First-principles data

r²SCAN+rVV10 with HSE06 band edges predicts that a N dopant on a S site in Cd4S3Se (space group Pmn2_1, orthorhombic) (position 2a, x/a = 0, y/b = 0.83, z/c = 0.11) has a FWHM at 300 K of the luminescence from electron capture by a centre of charge 0 of 0.31 eV.